{"compound": "amorphous SiO2 film surface with an areal OH density of 4.1/nm²", "system": "(tert-butyl)phosphine adsorbed, 1.45 nm² surface unit cell", "method": "optB88-vdW//r2SCAN+rVV10", "remark": "not checked against measurements; one patch of a glass that a learned potential made; the slab has a lower form", "energy change on adsorption of the intact molecule (negative if bound) [eV]": -1.03}